DFT results

Within hybrid DFT (HSE06), Cs$_6$VCl$_8$ (No. 225) is found to have a largest magnitude of the magnetisation integrated over one V-centred atomic sphere of 2.57 Bohr magnetons.

Within hybrid DFT (HSE06), Rb$_2$NbI$_2$Cl$_4$ (No. 69) is found to have a largest magnitude of the magnetisation integrated over one Nb-centred atomic sphere of 0.62 Bohr magnetons.